Crystal; Space group; Functional; Result
MgPd3Sn2; C2/m; DFT (r2SCAN); "plasma frequency 4.01 eV; rms Fermi velocity 6.46 ×10⁵ m/s; resistivity times mean free path 20.6 ×10⁻¹⁶ Ω m²; lowest plasma frequency 3.25 eV; highest plasma frequency 4.67 eV; resistivity times mean free path along best axis 15.2 ×10⁻¹⁶ Ω m²"
Y2Ni2SiC; Immm; DFT (r2SCAN); "plasma frequency 3.60 eV; rms Fermi velocity 3.33 ×10⁵ m/s; resistivity times mean free path 15.1 ×10⁻¹⁶ Ω m²; lowest plasma frequency 1.96 eV; highest plasma frequency 5.01 eV; resistivity times mean free path along best axis 8.29 ×10⁻¹⁶ Ω m²"
La2RhPt; Amm2; DFT (r2SCAN); "plasma frequency 4.40 eV; rms Fermi velocity 5.99 ×10⁵ m/s; resistivity times mean free path 15.6 ×10⁻¹⁶ Ω m²; lowest plasma frequency 3.93 eV; highest plasma frequency 4.66 eV; resistivity times mean free path along best axis 13.9 ×10⁻¹⁶ Ω m²"
Ba3Bi4O12; Im-3m; DFT (r2SCAN); "plasma frequency 3.16 eV; rms Fermi velocity 8.93 ×10⁵ m/s; resistivity times mean free path 44.9 ×10⁻¹⁶ Ω m²"
SrPdZn2Ga; Imm2; DFT (r2SCAN); "plasma frequency 5.49 eV; rms Fermi velocity 7.93 ×10⁵ m/s; resistivity times mean free path 13.3 ×10⁻¹⁶ Ω m²; lowest plasma frequency 4.82 eV; highest plasma frequency 5.79 eV; resistivity times mean free path along best axis 11.1 ×10⁻¹⁶ Ω m²"
Ho2Ni2In; Cmmm; DFT (r2SCAN); "plasma frequency 4.49 eV; rms Fermi velocity 5.54 ×10⁵ m/s; resistivity times mean free path 14.2 ×10⁻¹⁶ Ω m²; lowest plasma frequency 2.83 eV; highest plasma frequency 5.33 eV; resistivity times mean free path along best axis 10.1 ×10⁻¹⁶ Ω m²"
Pt2ZnAl; P4/mmm; DFT (r2SCAN); "plasma frequency 7.52 eV; rms Fermi velocity 12.3 ×10⁵ m/s; resistivity times mean free path 11.2 ×10⁻¹⁶ Ω m²; lowest plasma frequency 6.27 eV; highest plasma frequency 9.55 eV; resistivity times mean free path along best axis 6.99 ×10⁻¹⁶ Ω m²"
Sr3Mg2In; P-3m1; DFT (r2SCAN); "plasma frequency 3.19 eV; rms Fermi velocity 4.60 ×10⁵ m/s; resistivity times mean free path 25.0 ×10⁻¹⁶ Ω m²; lowest plasma frequency 3.17 eV; highest plasma frequency 3.22 eV; resistivity times mean free path along best axis 24.6 ×10⁻¹⁶ Ω m²"